{"compound": "Pt2PdB", "space_group": "Imma", "method": "PET-MAD-S 1.6 (machine-learned potential)", "VRH shear modulus G [GPa]": 41.96, "E_Hill [GPa]": 116.3, "ν (Hill average)": 0.386, "longitudinal wave velocity of the polycrystalline aggregate [km s⁻¹]": 3.804, "S-wave velocity of the polycrystalline material [km s⁻¹]": 1.642, "Debye temperature from elastic constants [K]": 231.7}
{"compound": "tetragonal VPd2Ni", "space_group": "P4/mmm", "method": "SevenNet-l3i5 (machine-learned potential)", "VRH shear modulus G [GPa]": 47.52, "E_Hill [GPa]": 131.0, "C11 [GPa]": 277.6, "C12 [GPa]": 132.1, "C13 [GPa]": 149.7, "C33 [GPa]": 208.2}
{"compound": "chalcopyrite CuBSe2", "space_group": "I-42d", "method": "DFT-r2SCAN", "VRH shear modulus G [GPa]": 54.38, "E_Hill [GPa]": 137.7, "C11 [GPa]": 151.3, "C12 [GPa]": 69.44, "C13 [GPa]": 75.20, "C33 [GPa]": 139.7}
{"compound": "monoclinic NaAlSeS", "space_group": "C2", "method": "DFT-PBEsol", "VRH shear modulus G [GPa]": 13.59, "E_Hill [GPa]": 33.82, "Γ-point frequency of the computational cell's topmost phonon branch [1/cm]": 474.3, "alloy formation enthalpy from the C2/c parent compounds NaAlSe2 and NaAlS2 [meV/atom]": 5.698, "ν (Hill average)": 0.244, "longitudinal wave velocity of the polycrystalline aggregate [km s⁻¹]": 3.704}
{"compound": "tetragonal Zr2SiGeO8", "space_group": "I-4m2", "method": "DFT-r2SCAN", "VRH shear modulus G [GPa]": 98.00, "E_Hill [GPa]": 255.9, "Γ-point frequency of the computational cell's topmost phonon branch [1/cm]": 976.1, "alloy formation enthalpy from the I41/amd parent compounds ZrSiO4 and ZrGeO4 [meV/atom]": 6.471, "ν (Hill average)": 0.305, "longitudinal wave velocity of the polycrystalline aggregate [km s⁻¹]": 8.369}
{"compound": "Ga2AlInAs3Sb", "space_group": "Cm", "method": "MACE-MPA-0 (machine-learned potential)", "VRH shear modulus G [GPa]": 26.76, "E_Hill [GPa]": 69.16, "Γ-point frequency of the computational cell's topmost phonon branch [1/cm]": 324.9, "alloy formation enthalpy from the Fmm2 parent compounds Ga2Al2As3Sb and Ga2In2As3Sb [meV/atom]": 3.250, "ν (Hill average)": 0.292, "theoretical Vickers hardness (H_v, empirical model) [GPa]": 4.041}
{"compound": "orthorhombic W2IrCuAl2", "space_group": "F222", "method": "PET-OMAD-S (machine-learned potential)", "VRH shear modulus G [GPa]": 70.34, "E_Hill [GPa]": 190.3, "ν (Hill average)": 0.353, "longitudinal wave velocity of the polycrystalline aggregate [km s⁻¹]": 4.941, "S-wave velocity of the polycrystalline material [km s⁻¹]": 2.356, "Debye temperature from elastic constants [K]": 321.4}
{"compound": "TiCu3", "space_group": "Pm-3m", "method": "MACE-MPA-0 (machine-learned potential)", "VRH shear modulus G [GPa]": 29.44, "E_Hill [GPa]": 81.20, "C11 [GPa]": 126.7, "C12 [GPa]": 104.8, "C44 [GPa]": 55.51, "ν (Hill average)": 0.379}
{"compound": "monoclinic AlInSiS", "space_group": "Cc", "method": "PET-MAD-S 1.6 (machine-learned potential)", "VRH shear modulus G [GPa]": 27.56, "E_Hill [GPa]": 71.77, "Γ-point frequency of the computational cell's topmost phonon branch [1/cm]": 468.0, "alloy formation enthalpy from the I-42d parent compounds Al2SiS and In2SiS [meV/atom]": -1.444, "ν (Hill average)": 0.302, "longitudinal wave velocity of the polycrystalline aggregate [km s⁻¹]": 5.293}
{"compound": "tetragonal HfAu3", "space_group": "I4/mmm", "method": "MACE-MPA-0 (machine-learned potential)", "VRH shear modulus G [GPa]": 32.53, "E_Hill [GPa]": 90.99, "C11 [GPa]": 180.7, "C12 [GPa]": 111.8, "C13 [GPa]": 152.3, "C33 [GPa]": 194.3}
{"compound": "trigonal Te (tellurium)", "space_group": "P3_121", "system": "under 1.5 GPa", "method": "DFT-PBEsol", "VRH shear modulus G [GPa]": 28.09, "E_Hill [GPa]": 70.36, "C11 [GPa]": 69.71, "C12 [GPa]": 18.45, "C13 [GPa]": 43.85, "C33 [GPa]": 104.8, "observed": "Te (P3121) at ambient pressure: Young's modulus 41.369 GPa, C11 33 GPa (single crystal), C12 9 GPa (single crystal, 293 K, ultrasonic), C33 72.2 GPa (single crystal, 295 K, sound velocity); Te (trigonal, P3121) at ambient pressure: shear modulus 16 GPa, C13 24.9 GPa (single crystal, constant electric field)"}
{"compound": "rhombohedral LiFeZrSnO6", "space_group": "R3", "method": "DFT-PBEsol", "remark": "not the ground state", "VRH shear modulus G [GPa]": 58.04, "E_Hill [GPa]": 152.7, "C11 [GPa]": 241.8, "C12 [GPa]": 116.8, "C13 [GPa]": 82.59, "C33 [GPa]": 203.8}
{"compound": "hexagonal Mo4MgGeC2", "space_group": "P-6m2", "method": "PET-MAD-S 1.6 (machine-learned potential)", "VRH shear modulus G [GPa]": 81.87, "E_Hill [GPa]": 205.2, "C11 [GPa]": 255.6, "C12 [GPa]": 71.03, "C13 [GPa]": 99.07, "C33 [GPa]": 200.4}
{"compound": "hexagonal CaCo3SnGe", "space_group": "P-6m2", "method": "PET-OMat-S (machine-learned potential)", "VRH shear modulus G [GPa]": 58.54, "E_Hill [GPa]": 148.8, "C11 [GPa]": 155.4, "C12 [GPa]": 57.58, "C13 [GPa]": 87.65, "C33 [GPa]": 229.2}
{"compound": "cubic SrSn3Se4", "space_group": "Pm-3m", "method": "DFT (LDA)", "VRH shear modulus G [GPa]": 28.49, "E_Hill [GPa]": 73.54, "Γ-point frequency of the computational cell's topmost phonon branch [1/cm]": 187.9, "ν (Hill average)": 0.291, "longitudinal wave velocity of the polycrystalline aggregate [km s⁻¹]": 4.034, "S-wave velocity of the polycrystalline material [km s⁻¹]": 2.191}
{"compound": "tetragonal MgGa2S4 (magnesium thiogallate)", "space_group": "P-42m", "method": "SOGGA", "VRH shear modulus G [GPa]": 22.49, "E_Hill [GPa]": 58.37, "C11 [GPa]": 73.14, "C12 [GPa]": 55.51, "C13 [GPa]": 31.34}